Calculated properties

When scandium at the Σ5 (210)[001] symmetric tilt grain boundary in fcc iridium (most open Ir substitutional site, solute coverage 1/0.83 nm⁻²) is calculated with r2SCAN (remark: this method missed its lab check), the segregation energy ΔE_seg from a bulk Ir substitutional site (negative if bound) is -0.77 eV.
When a free-standing (1̄11) slab of monoclinic (P21/c) HfO₂ with 6 cation layers (bare, doped with 1 Nb for Hf and 1 N for O per 44 Å² cell, dopants in the second cation layer) is calculated with one-shot HSE06 on r²SCAN+rVV10 orbitals and geometries (remark: the same calculation in r2SCAN+rVV10 missed its lab check), the segregation energy from the film's middle (negative if favorable) is -0.177 eV per Nb.
We ran transition-state theory with Eckart tunneling on ωB97M-V//ωB97X-D3(BJ) on the gas-phase ligand exchange Cu(iPr-amd) + AlH(CH3)2 → CuH + Al(iPr-amd)(CH3)2 (iPr-amd: N,N'-diisopropylacetamidinate) (remark: not checked against measurements; in ωB97M-V at 300 °C it's limited by collisions, so only an upper bound; overstated, as the saddle lies below the reactants) and found that its log10 rate constant (cm3 molecule-1 s-1, 100 °C, high-P limit) is -9.5, its log10 rate constant (cm3 molecule-1 s-1, 200 °C, high-P limit) is -9.4, its log10 rate constant (cm3 molecule-1 s-1, 300 °C, high-P limit) is -9.4 and its log10 rate constant (cm3 molecule-1 s-1, 400 °C, high-P limit) is -9.4.
When BF3 adsorbed on fluorinated α-Al2O3(0001), with 15.3 bridging F per nm² (coverage 0.73 per nm², intact) is calculated with rev-vdW-DF2//r²SCAN+rVV10 (remark: not checked against measurements), the binding energy to the surface (negative if bound) is -0.17 eV.